Simulation summary

crystal & symmetry & functional & remark & ΔH$_{mix}$ relative to Pt$_{3}$NiSi$_{4}$ (Cmc21) and Pt$_{3}$CoSi$_{4}$ (Cmc21) [meV/atom] \\
\hline
monoclinic Pt$_{6}$CoNiSi$_{8}$ & No. 8 & PBE & doubtful: it includes the strain energy of another functional's geometry & 0.001 \\